Computed values

[r2SCAN+rVV10] Cs2AgNbSe4 (space group Fddd): minimum of the donor d character at the valence band edge and the acceptor d character at the conduction band edge = 11 %
[r2SCAN+U] Sr3MnNb2O9 (space group P321): minimum of the donor d character at the valence band edge and the acceptor d character at the conduction band edge = 56 %
[r2SCAN+U] Li3MnNbO5 (space group P-1): minimum of the donor d character at the valence band edge and the acceptor d character at the conduction band edge = 51 %
[r2SCAN+U+rVV10] MnMoO4·H2O (space group C2/c): minimum of the donor d character at the valence band edge and the acceptor d character at the conduction band edge = 54 %
[r2SCAN+U] Mn2Mo3O8 (space group R3m): minimum of the donor d character at the valence band edge and the acceptor d character at the conduction band edge = 33 %
[r2SCAN+U] CsMnVO4 (space group P63): minimum of the donor d character at the valence band edge and the acceptor d character at the conduction band edge = 49 %
[r2SCAN+U+rVV10] MnMoTeO6 (space group P21212): minimum of the donor d character at the valence band edge and the acceptor d character at the conduction band edge = 48 %
[r2SCAN+U] KCoVO4 (space group I-4): minimum of the donor d character at the valence band edge and the acceptor d character at the conduction band edge = 56 %
[r2SCAN+U] MnThNb2O8 (space group C2): minimum of the donor d character at the valence band edge and the acceptor d character at the conduction band edge = 37 %
[r2SCAN+U] FeNb2O6 (space group P1): minimum of the donor d character at the valence band edge and the acceptor d character at the conduction band edge = 79 %
[r2SCAN+U] pyrophanite (MnTiO3) (space group R-3): minimum of the donor d character at the valence band edge and the acceptor d character at the conduction band edge = 49 %
[r2SCAN+U] Fe2Mo3O8 (space group Cm): minimum of the donor d character at the valence band edge and the acceptor d character at the conduction band edge = 63 %
[r2SCAN+U] LiMnTaO4 (space group Imma): minimum of the donor d character at the valence band edge and the acceptor d character at the conduction band edge = 44 %
[r2SCAN+U] Li3Co2VO6 (space group C2): minimum of the donor d character at the valence band edge and the acceptor d character at the conduction band edge = 57 %